Simulation summary

Hf3Au5 (1 1 0) (space group P4/mmm, tetragonal), 4.9 Å film; r2SCAN+rVV10; computed band gap 0.00 eV